- gaseous TeEtCl⁻, doublet, anion of: chloro(ethyl)tellurium: ωB97X-D3(BJ) E_ZPE 1.800 eV